Simulation summary

1. NaAlS2 (R-3m): DFT-r2SCAN enthalpy of formation -1.39 eV/atom
2. LiYTe2 (lithium yttrium telluride) (No. 164): DFT-HSE06 calculated band gap Eg 1.58 eV
3. Nb4AlSn2Si (niobium aluminum tin silicide) (No. 140): DFT-r2SCAN enthalpy of formation -0.27 eV/atom
4. BaPb2Tm6S12 (barium lead thulium sulfide) (No. 174): DFT-r2SCAN (remark: 4f levels left out) calculated minimum vertical gap between the valence and conduction bands 2.07 eV
5. BAs–BP alloy (40% BP) doped with Be to 10^18.85 cm⁻³, grown at 900 °C, anion share 0.5 and a hydrogen partial pressure of 10^−1 bar, with a post-growth anneal at 700 °C: VASP (PBEsol with hybrid band edges) (remark: in holes, at the solubility limit) base-10 logarithm of the doping limit per cm³ 18.78
6. W3MoC4 (P-6m2): DFT-r2SCAN mass density 13.89 g/cm^3, ΔE vs. competing phases 0 meV atom⁻¹, atomisation energy per atom 7.67 eV/atom, N(EF) 0.17 per eV per atom
7. Si: the Si(001) surface with 2 Ge, 1 Si and 2 H added, structure c84166: our DFT code (PBEsol) E − E_initial -0.98 eV
8. RbKZrO3 (rubidium potassium zirconium oxide) (No. 9): r2SCAN+rVV10 mass density 3.97 g/cm^3, ΔE vs. competing phases 18 meV atom⁻¹, atomisation energy per atom 5.43 eV/atom
9. rock-salt RhH, (311) surface: DFT-r2SCAN surface energy σ 1.49 J m⁻²
10. B2 C3 Ce3 (No. 65): r2SCAN+rVV10 V/N 14.5 Å³/atom
11. intermetallic Ba2PtAu (No. 225), (110) surface: DFT-PBE surface energy σ 0.43 J m⁻²
12. F9 K4 O4 P1 Ti2 (No. 14): DFT-r2SCAN enthalpy of formation -3.28 eV/atom
13. Ra3AuH5 (P63/mmc): DFT-r2SCAN enthalpy of formation -0.51 eV/atom
14. Tl2Sr3Pb2F12 (Cm): DFT-r2SCAN magnetic moment per atom 0.00 μB per atom
15. TiO2 (titanium oxide) (No. 137): r2SCAN+rVV10 magnetic moment per atom 0.00 μB per atom
16. intermetallic WBe71 (No. 189): DFT-r2SCAN V/N 8.1 Å³/atom
17. spinel MgSc2Se4 (Fd-3m): DFT-r2SCAN V/N 24.9 Å³/atom
18. intermetallic LaNi2Sn2 (No. 129): r2SCAN+rVV10 V/N 20.1 Å³/atom
19. Y2O3 containing an isolated tin atom at chemical potential Δμ(O) = −3 eV: VASP (HSE06 single points, Freysoldt) trap depth of the first electron 1.35 eV, first-electron relaxation energy 1.42 eV, optical trap depth of the first electron 2.77 eV, E_bind 0.000 eV
20. BaRh3Ge2 (Imma): DFT-r2SCAN surface energy γ of the lowest-energy face in its most stable termination 1.00 J m⁻²
21. TbAlCl6 (terbium aluminum chloride) (No. 102): a learned potential, on a structure that the potential relaxed and DFT didn't mean atomic volume of the structure optimised with a machine-learned potential and not with DFT 24.63 Å³/atom, energy of formation ΔEf from a machine-learned interatomic potential at the geometry optimized with that potential rather than DFT -2.156 eV/atom, MLP-predicted formation energy with respect to competing phases for a structure relaxed by the MLP only, without DFT 71 meV atom⁻¹
22. Al2O3: α-Al2O3 with 1 C and 2 Ga added, and 1 Al and 1 O removed, in charge state −1, structure 66447d: DFT-r2SCAN E − E_initial -1.59 eV
23. ThBe2 (P6/mmm), (11-20) surface: DFT-r2SCAN work function 3.29 eV
24. Rb2CaMgCl6 (rubidium calcium magnesium chloride) (No. 87): r2SCAN+rVV10 enthalpy of formation -2.47 eV/atom